Simulation summary

1. monoclinic BaSb₂F₈ (space group C2/m): r2SCAN+rVV10 crystal density 5.22 g cm⁻³
2. AgBi2CuO2S2 (space group P-4m2): r2SCAN crystal density 8.37 g cm⁻³
3. monoclinic Zn₂ScO₆P (space group C2/c): r2SCAN crystal density 4.36 g cm⁻³
4. orthorhombic Ga₆Ru₅Co (space group Immm): r2SCAN crystal density 10.2 g cm⁻³
5. tetragonal ZrMg₃ (space group P4/nmm): r2SCAN (remark: elastically unstable) crystal density 2.99 g cm⁻³
6. tetragonal OsCs₂O₂Cl₄ (space group I4/mmm): r2SCAN+rVV10 crystal density 4.24 g cm⁻³
7. tetragonal Pd₃Co (space group I4/mmm): r2SCAN crystal density 11.1 g cm⁻³
8. orthorhombic HfBi₂S₅ (space group Cmcm): r2SCAN+rVV10 crystal density 5.61 g cm⁻³